A Ga atom (bonded to 4 O; 3.63 Å from the defect) at interstitial H (charge +1; as a hydroxyl; nearest metals Ga at 2.6 Å, In at 2.6 Å, Zn at 2.6 Å, Zn at 2.9 Å and Ga at 3.2 Å) in a-InGaZnO4 was studied in HSE06 on r²SCAN geometries (remark: such values missed their lab check; a learned potential made the glass; includes a lasting rearrangement of the glass), where its ⁷¹Ga quadrupole coupling C_Q (eQV_zz/h) equals -12.2 MHz.